Calculated properties

interstitial Co in amorphous La2Hf2O7, q = +1, average of the lowest-energy sites of the cells
functional: r²SCAN
remark: a learned potential made the glass
electrons lost by Co according to Bader charge analysis: 0.77 e
total spin magnetic moment: 2 μB

bare Ir(111) slab, Co atom (bonded to N and 3 C) of intact adsorbed Co(CO)3(NO), surface concentration Γ = 0.98 nm⁻²
functional: r2SCAN on r2SCAN+rVV10 geometries
remark: at best metastable, as a reacted form is lower
Q_Bader of Co (ground state): 0.63 e
Bader charge on Co in the core-hole state, including the charge of the hole: 0.49 e
screening electrons gained by the adsorbate with the core hole (Bader count, which overstates charge transfer): 0.96

NbSi2 (P6_222), Co diffusing by the vacancy mechanism, Nb-site substitutional–vacancy pair, vacancy also on the Nb site
functional: r²SCAN
net Bader charge of the Co atom in the transition state: -0.19 e
magnetic moment of Co at the transition state: 0 μB
V_rel (saddle point): -4.5 Å³
shortest Co-Si interatomic distance at the saddle point: 2.43 angstrom
shortest Co-Nb interatomic distance at the saddle point: 3.01 angstrom

interstitial cobalt impurity in amorphous hydrogenated carbon (a-C:H, 36% H), net charge 0, mean of the cells
functional: r²SCAN
remark: the glass is a bond-switching model; charge or spin leaves the guest in some cells
q_Bader(Co) at the starting point of migration: 0.73 e
net magnetic moment (spin) before the hop: 1 μB
NN distance of Co (initial state, IS, of the migration path): 1.73 angstrom
E_strain(IS) of the amorphous host, migration: 1.82 eV

bare Al(111) slab, Co atom (in C6H5CoO; bonded to 6 C, and to 3 Al of the surface) of the adsorbed product of the step CoCp(CO)2 → Co(C5H5)(CO)* + CO*, surface concentration Γ = 0.91 nm⁻²
functional: r2SCAN on r2SCAN+rVV10 geometries
remark: the product may have lower forms
Q_Bader of Co (ground state): -0.47 e
Bader charge on Co in the core-hole state, including the charge of the hole: -0.19 e
screening electrons gained by the adsorbate with the core hole (Bader count, which overstates charge transfer): 0.64

OH-terminated amorphous InGaZnO4 (6.9 OH nm⁻²), Co atom (in a molecule with no bond to the surface; bonded to 7 C) of intact adsorbed CoCp(CO)2, surface concentration Γ = 0.86 nm⁻²
functional: r2SCAN on r2SCAN+rVV10 geometries
remark: one small patch, and a learned potential made the glass; the surface is metastable, as it has a lower form
Q_Bader of Co (ground state): 0.56 e
Bader charge on Co in the core-hole state, including the charge of the hole: 0.47 e
screening electrons gained by the adsorbate with the core hole (Bader count, which overstates charge transfer): 0.09

interstitial Co in amorphous SnO2, net charge +3, mean of the cells
functional: r²SCAN
remark: a learned potential made the glass
q_Bader(Co) at the starting point of migration: 1.59 e
net magnetic moment (spin) before the hop: 3 μB
NN distance of Co (initial state, IS, of the migration path): 1.84 angstrom
E_strain(IS) of the amorphous host, migration: 3.53 eV